DFT results

| crystal | space group | system | theory | result |
|---|---|---|---|---|
| actinium indium telluride (Ac2InTe) | P4/mmm | (0 0 1) slab | DFT (r2SCAN) | surface energy 0.53 J m⁻² |
| cesium gold sulfide (CsAu3S2) | P-3m1 | - | DFT (r2SCAN) | ρ 7.26 g/cm3; E_coh 3.38 eV per atom |
| silver tellurite | P2_1/c | - | DFT (r2SCAN) | net spin moment 0.00 μB/atom |
| vanadium telluride (V3Te) | Pm-3n | (3 2 1) slab | DFT (r2SCAN) | surface energy 1.89 J m⁻² |
| calcium magnesium oxide(10-14) | R-3m | - | r2SCAN+rVV10 | surface energy 0.96 J m⁻² |
| Tb-Zn-Tl compound Tb5Zn4Tl | P4/mmm | (1 0 5) slab | DFT (r2SCAN) | surface energy 1.08 J m⁻² |
| copper zinc hafnium oxide (CuZn15Hf16O48) | P1 | - | DFT (r2SCAN) | modulus of rigidity 74 GPa; E 198 GPa |
| Cd2GeTe4 | I-4 | - | DFT (r2SCAN) | formation energy from the elements -0.34 eV per atom |
| InNbTeO5(TeO3) | Pca2_1 | - | r2SCAN+rVV10 | B_0 85 GPa |
| LaAu2Ga2 | P4/nmm | neutral Ga vacancy | DFT (r2SCAN) | vacancy-induced change in total magnetic moment 0.00 Bohr magnetons |
| magnesium mercury telluride (Mg2HgTe3) | Cc | - | G0W0 from r2SCAN | calculated fundamental band gap from G₀W₀ 2.53 eV |
| ZnGaPS | R3m | - | HSE06+D3 | calculated direct gap E_g^dir 2.95 eV; bandgap calculated with spin–orbit coupling (SOC) 2.76 eV; ρ 4.21 g/cm3; energy above the lowest-energy combination of other phases 29 meV/atom |